crystal	space group	case	theory	remark	result
SnGe4Se3Te2	R3m	-	PET-OMAD-S (machine-learned potential)	-	lowest ω_opt(Γ) (< 0 if imaginary) 39.10 cm-1
Al4TeSe2S	-	sheet, +6% biaxial strain in its plane	LDA	-	lowest ω_opt(Γ) (< 0 if imaginary) 56.86 cm-1
MgY2S4	P-6m2, No. 187	-	PBE	-	lowest ω_opt(Γ) (< 0 if imaginary) 38.58 cm-1; average ε∞ 4.864; zero-frequency electronic refractive index (directional average) 2.205
TiSiC2	P6_3mc, No. 186	-	PBE	-	lowest ω_opt(Γ) (< 0 if imaginary) 101.8 cm-1
ordered Si0.5Ge0.5	Ama2, No. 40	ε_[010] = -2%, uniaxial	GFN1-xTB (tight binding)	-	lowest ω_opt(Γ) (< 0 if imaginary) 57.32 cm-1
NbCoPb	F-43m, No. 216	(110) biaxial strain, ε∥ = +4.5%, ε⊥ = 0	PBE	-	lowest ω_opt(Γ) (< 0 if imaginary) 133.7 cm-1
Ba3Ti2SnO9	Cm, No. 8	-	MACE-MPA-0 (machine-learned potential)	-	lowest ω_opt(Γ) (< 0 if imaginary) 59.61 cm-1
cadmoselite (CdSe)	-	-	SCAN	doubtful: the differences between the cells may be largely numerical noise or rounding	lowest ω_opt(Γ) (< 0 if imaginary) 12.37 cm-1
HfMoN2	P-6m2, No. 187	-	PBEsol	-	lowest ω_opt(Γ) (< 0 if imaginary) 115.2 cm-1
RuCrCN	P-6m2, No. 187	-	PET-OMat-S (machine-learned potential)	-	lowest ω_opt(Γ) (< 0 if imaginary) -129.1 cm-1
ScGaO3	R32, No. 155	-	PBE	-	lowest ω_opt(Γ) (< 0 if imaginary) 158.6 cm-1; average ε∞ 4.662; zero-frequency electronic refractive index (directional average) 2.159; optical anisotropy Δn (ne − no) -0.074
hcp Ni	P63/mmc	+3% biaxial strain in the (0001) plane	revPBE	-	lowest ω_opt(Γ) (< 0 if imaginary) 153.9 cm-1
CdGaS2Cl	P2/m, No. 10	-	LDA	-	lowest ω_opt(Γ) (< 0 if imaginary) 31.62 cm-1
antifluorite Mg2Sn	Fm-3m	-	LAK	-	lowest ω_opt(Γ) (< 0 if imaginary) 189.3 cm-1
V6SbN2	P312	-	PET-OMAD-S (machine-learned potential)	-	lowest ω_opt(Γ) (< 0 if imaginary) -116.2 cm-1
ordered Ge0.25Si0.75	P2_1/m, No. 11	-	GFN1-xTB (tight binding)	-	lowest ω_opt(Γ) (< 0 if imaginary) 56.83 cm-1
Sn3PtS7Se	R3m, No. 160	ε_[0001] = +1%, uniaxial	PBEsol	-	lowest ω_opt(Γ) (< 0 if imaginary) 63.35 cm-1
ordered AlP0.5As0.25Sb0.25	Cm, No. 8	-	PET-OMat-S (machine-learned potential)	-	lowest ω_opt(Γ) (< 0 if imaginary) 61.89 cm-1
Ti2MoFe	P2/m, No. 10	-	EAM (force field)	doubtful: it relaxed to a cell whose proportions differ from the given one's by over 8%	lowest ω_opt(Γ) (< 0 if imaginary) 71.42 cm-1
TaNbMoP3	Amm2, No. 38	-	PET-OMat-S (machine-learned potential)	-	lowest ω_opt(Γ) (< 0 if imaginary) 99.91 cm-1
Cd2AsCl	P3m1, No. 156	(0001) biaxial strain, ε∥ = -3.6%, ε⊥ = 0	CHGNet 0.3.0 (machine-learned potential)	-	lowest ω_opt(Γ) (< 0 if imaginary) 25.26 cm-1
Bi5SbSe4Te5	Cm, No. 8	-	SevenNet-l3i5+D3(BJ) (machine-learned potential)	-	lowest ω_opt(Γ) (< 0 if imaginary) 30.47 cm-1
ordered Cd0.5Mg0.5S0.5Se0.5	P3m1, No. 156	+1.5% equibiaxial strain in (0001)	PBE	-	lowest ω_opt(Γ) (< 0 if imaginary) 49.64 cm-1; average ε∞ 5.339; zero-frequency electronic refractive index (directional average) 2.311
Cs2BaPbBr6	P4/mmm	-	MACE-MPA-0+D3(BJ) (machine-learned potential)	-	lowest ω_opt(Γ) (< 0 if imaginary) -34.05 cm-1